Computed values

We ran DFT-r2SCAN on a P$_\text{i}$ center in beta-Ga$_2$O$_3$ [C2/m] (charge +5) (remark: rough, as a distortion around the defect is nearly unstable) and found that its spring constant for stretching between phosphorus and the closest oxygen atom is 33.0 eV/Å², its bond-stretching force constant between phosphorus and each of its 2nd to 3rd closest oxygen atoms is 27.9 eV/Å² and its bond-stretching force constant k between P and its 4th closest O atom is 26.5 eV/Å².